DFT results

PBEsol gives the (001) surface of K-Ga compound KGa (No. 62) (12.7 Å film) an E$_{vac}$ − E$_{F}$ of 2.52 eV.

LDA gives the (010) surface of AsCuTe$_{3}$ (No. 36) (9.3 Å film) (remark: doubtful) an E$_{vac}$ − E$_{F}$ of 4.42 eV.